Simulation summary

At the r2SCAN+rVV10 shifted to the HSE06 gap level, C8H24N4P4 (space group I4_1/a, No. 88) shows a n_o(589 nm) of 1.65 and a refractive index for 589 nm light polarised parallel to the c-axis of 1.62.

According to r2SCAN+rVV10 shifted to the HSE06 gap, C7H5ClN4 (space group P-1) has a photon energy hν at the 1 per micron onset of direct absorption of 4.12 eV, a calculated blueshift of the absorption onset from the bandgap of 0.17 eV, a photon energy hν at the 10 per micron onset of direct absorption of 4.17 eV, a direct contribution to the absorption coefficient at 589 nm of 0.00 per μm and an ideal solar cell efficiency for a 0.5 μm thick absorber with direct absorption only of 0.0 %.